Calculated properties

compound	system	functional	remark	result
Si(100)-(2×1), with one F on each dimer atom	etch step (*Si)2(*SiF)SiF → the surface without it + SiF2(g) (SiF2 leaving, with its neighbour's F; biaxially strained by +2%), 1.23 nm² cell	r²SCAN+rVV10	this method missed its lab check on barriers; for the first to leave a perfect terrace	reaction barrier height 4.78 eV; reverse activation energy from an intermediate 0.50 eV; max(E_later − E_earlier) over all pairs of states on the reaction pathway, desorption included 5.20 eV
Ge(100)-(2×1) surface with one OH and one H per dimer (all OH on the same side of the dimer row)	etch step (*Ge)2(*GeH)Ge(OH) + HF(g) → (*Ge)2(*GeH)GeF + H2O(g) (HF replacing OH), at the Ge that starts bonded to O at 1.80, Ge at 2.44, Ge at 2.45 and Ge at 2.52 Å, whose 1.80 Å bond breaks, 1.28 nm² cell	HSE06-D3(BJ)//r²SCAN+rVV10	r2SCAN+rVV10 missed its lab check on barriers	Ea (from the adsorbed state) 0.66 eV; E(TS) − E(separated reactants) -0.08 eV; reverse barrier height measured from the adsorbed product state 0.66 eV; max(E_later − E_earlier) over all pairs of states on the reaction pathway, desorption included 0.66 eV
clean a-HfO₂	etch step Br2(g) → Br (on 1 Hf and 1 O) + Br (on 1 Hf) (Br2 breaking its Br-Br bond), 1.19 nm² cell	r²SCAN+rVV10	not checked against measurements; a lower path may exist; one patch of a glass that a learned potential made	reaction barrier with respect to the path's starting point 0.16 eV; energy of the transition state relative to the isolated reactants -1.00 eV; energy barrier for the back reaction 0.20 eV; maximum energy climb along the reaction path, from any state to a later one 0.16 eV
low-cristobalite SiO₂(101) carrying 4.9 single (Q³) SiOH groups per 100 Å²	reaction O-H* + SiHMe3 → O-SiMe3* + H2 (first ligand exchange), 1.63 nm² cell	RPBE//r²SCAN+rVV10	r2SCAN+rVV10 missed its lab check on barriers	activation energy Ea measured from the adsorbed state 1.77 eV; ΔE‡ relative to separated reactants 1.93 eV; Ea,rev (from adsorbed products) 2.56 eV; overall barrier Eb (biggest climb from any state to a downstream state, up to and including desorption) 1.93 eV
Ta(110) with 3.3 Br per nm² on its terrace	etch step *TaBr + *Br → TaBr2(g) (the Ta is an adatom, and takes Br from the terrace), 1.23 nm² cell	rev-vdW-DF2//r²SCAN+rVV10	not checked against measurements; its electronic state is in doubt; the saddle may be that of another motion	barrier height 0.49 eV; Ea,rev (from the adsorbed products) 0.14 eV
hydroxylated α-phase Al₂O₃(0001) at 15.3 bridging OH per nm²	reaction O-Ta(NMe2)4* + H2O → O-Ta(NMe2)3(OH)* + HNMe2 (co-reactant's ligand exchange; following O-H* + Ta(NMe2)5 → O-Ta(NMe2)4* + HNMe2; the grafted Ta is bonded to one O of the surface), 1.37 nm² cell	RPBE//r²SCAN+rVV10	r2SCAN+rVV10 missed its lab check on barriers; a higher saddle may lie on the way	activation energy Ea measured from the adsorbed state 0.72 eV; ΔE‡ relative to separated reactants 0.54 eV; Ea,rev (from adsorbed products) 1.41 eV
non-crystalline Si₃N₄ with surface concentrations [NH₂] = 4.3 nm⁻² and [NH] = 4.3 nm⁻²	etch step (*N)2(*NH)Si(NH2) + HF(g) + HF(g) → (*N)2SiF(NH2)···*NH2 + HF(g) (HF adding across the Si-N back bond (to *NH), with a second HF as the proton's relay), at the Si that starts bonded to N at 1.71, N at 1.71, N at 1.81 and N at 1.85 Å, 1.16 nm² cell	rev-vdW-DF2//r²SCAN+rVV10	r2SCAN+rVV10 missed its lab check on barriers; a higher saddle may lie on the way; a proton is already shared or passed in the adsorbed state; its edge-sharing tetrahedra may be unusually reactive; one patch of a glass that a learned potential made; one site of one small amorphous model; other bonds change too; the saddle covers only a later part of the step; the surface is metastable, as it has a lower form	Ea (from the adsorbed state) 1.13 eV
Cl-covered Ge(001)-2×1	reaction Ge2H6(g) + Cl* → GeH3* + GeH3Cl(g) (exchange with a surface group; the two bonds swap partners) at a surface Sn atom next to Ge, 2.56 nm² cell	r²SCAN+rVV10	not checked against measurements; other bonds change too	Ea from the adsorbed state 1.65 eV; apparent activation energy (TS relative to the separated reactants) 1.32 eV; activation energy of the reverse reaction starting from the adsorbed products 1.79 eV; max(Ej − Ei) over all states i and later states j of the reaction path, including the desorbed state 1.65 eV